DFT results

Within HSE, Ni on Zr's site in ZrO2 (P42/nmc) (remark: this method missed its lab check on levels) is found to have a photoluminescence linewidth at 300 K for recombination of a conduction-band electron with the defect in charge state -1 of 0.71 eV.

Within DD-RSH-CAM, bromine replacing oxygen in triclinic HfZrO4 (No. 2) (ordered alloy, host site 2i (neighbors: 1 × Hf, 2 × Zr, 1 × O, ⟨d⟩ = 2.20 Å)) (remark: a lower state may be missing; this method missed its lab check on levels) is found to have a 300 K emission peak width (FWHM) for capture of a VBM hole by the 0 charge state of 0.62 eV.